According to DFT (LDA), monoclinic ordered Mg0.5Zn0.5O [C2] (remark: doubtful: it includes the strain energy of another functional's geometry) has an energy relative to the C2/m order of 0.890 meV/atom.